Calculated properties

With B2GP-PLYP-D3(BJ)//ωB97X-D3(BJ), we obtain for gaseous ZnMeBr (name: bromo(methyl)zinc) (remark: not checked against measurements) an IE_ad of 10.08 eV, an electron affinity (adiabatic) of 0.23 eV and an anion vertical electron detachment energy (VEDE) of 1.29 eV.
With ωB97M-V//ωB97X-D3(BJ), we obtain for gaseous NI3 (name: nitrogen triiodide) (remark: not checked against measurements) an IE_ad of 8.24 eV, a vertical EA of 1.98 eV, an electron affinity (adiabatic) of 2.47 eV and an anion vertical electron detachment energy (VEDE) of 2.59 eV.
Calculations on gaseous CH3NCH2CH2N(CH3)2 with ωB97M-V//ωB97X-D3(BJ) (remark: not checked against measurements) yield an adiabatic ionization potential with rearrangement of the cation of 4.80 eV.
With PBE0-D3(BJ)//ωB97X-D3(BJ), we obtain for gaseous [ZnCl2]2 (name: zinc dichloride dimer) (remark: not checked against measurements) an IE_ad of 10.80 eV, a vertical EA of 0.71 eV, an adiabatic electron affinity (rearranged anion) of 1.90 eV and a vertical electron detachment energy of the rearranged anion of 3.60 eV.
With ωB97M-V//ωB97X-D3(BJ), we obtain for gaseous BMe2(NCMe) (name: (acetonitrile)dimethylboron) (remark: not checked against measurements) an IE_ad of 5.66 eV.
With r2SCAN-D4//ωB97X-D3(BJ), we obtain for gaseous GeH3F (name: fluorogermane) (remark: not checked against measurements) an adiabatic ionization potential with rearrangement of the cation of 10.16 eV.
Calculations on gaseous Cu(dmap) (name: (1-dimethylamino-2-propoxo)copper) with r2SCAN-D4//ωB97X-D3(BJ) (remark: not checked against measurements) yield an IE_ad of 6.65 eV, a vertical EA of 0.42 eV, an electron affinity (adiabatic) of 0.65 eV and an anion vertical electron detachment energy (VEDE) of 0.96 eV.
Calculations on gaseous PH(NEtMe) (name: (ethylmethylamido)hydridophosphorus) with ωB97M-V//ωB97X-D3(BJ) (remark: not checked against measurements) yield an IE_ad of 6.53 eV.
Calculations on gaseous Rh(CO)2 (name: dicarbonylrhodium) with r2SCAN-D4//ωB97X-D3(BJ) (remark: not checked against measurements; a ground state's spin is unsure) yield an IE_ad of 8.00 eV.
Calculations on gaseous Co(EtCp)2 (name: bis(ethylcyclopentadienyl)cobalt) with B2GP-PLYP-D3(BJ)//ωB97X-D3(BJ) (remark: this method's mean absolute error is over its lab check's limit; the double hybrid and the other functionals disagree) yield an IE_ad of 4.07 eV.
Calculations on gaseous TeCl(NEtMe) (name: chloro(ethylmethylamido)tellurium) with r2SCAN-D4//ωB97X-D3(BJ) (remark: not checked against measurements; the ion is at best metastable) yield an IE_ad of 7.50 eV.
With B2GP-PLYP-D3(BJ)//ωB97X-D3(BJ), we obtain for gaseous NiCp2 (name: bis(cyclopentadienyl)nickel) (remark: this method's mean absolute error is over its lab check's limit; spin-contaminated; a structure keeps a stray imaginary mode) an IE_ad of 6.50 eV.
Calculations on gaseous Se(vinyl) (name: vinylselenium) with CCSD(T)//ωB97X-D3(BJ) (remark: not checked against measurements; a ground state's spin is unsure) yield an adiabatic ionization potential with rearrangement of the cation of 8.45 eV.
With PBE0-D3(BJ)//ωB97X-D3(BJ), we obtain for gaseous MoO2 (name: molybdenum dioxide) an IE_ad of 8.69 eV.
With ωB97M-V//ωB97X-D3(BJ), we obtain for gaseous CH3CHNC(CH3)NHCH(CH3)2 (remark: not checked against measurements) an IE_ad of 5.17 eV.
With CCSD(T)//ωB97X-D3(BJ), we obtain for gaseous Co(OMe)2 (name: dimethoxocobalt) (remark: not checked against measurements) an IE_ad of 8.53 eV.